DFT results

Within DFT-r2SCAN, MnP-type NiSi with Sb substituted on Si sites at the (110) twin boundary (solute at the Si site with the most free volume, 1 atom per 0.68 nm²) (remark: not checked against measurements) is found to have a segregation energy from substitutional solution in the NiSi bulk (negative when the solute is bound) of -0.21 eV.